DFT results

r2SCAN molecular dynamics predicts that one impact of a neutral 25 eV Ar atom on β-Si3N4(0001) with OH and NH coverages of 6.0 and 6.0 nm⁻² (incident along the normal, on a line that passes 1.51 Å from H 1.1 Å above the top and 0.44 Å from H 0.5 Å above the top, slab at 0 K) (remark: not checked against measurements; one trajectory, not a mean) has an Ar kinetic energy after reflection of 4.60 eV, an energy ratio E1/E0 of the scattered Ar projectile of 18.4 %, an Ar reflection angle (from the surface normal) of 18 ° and a scattering angle of reflected Ar relative to the incident direction of 162 °.